crystal, system, method, remark, site-to-site standard deviation of the formation energy in charge state -2 [eV]
O interstitial in amorphous In-Ga-O (In:Ga = 1:1), "EF − E_CBM = 0, Δμ = 0 with respect to ½O2", HSE06, "a learned potential made the glass; not checked against measurements, and a related check on crystals missed", 0.37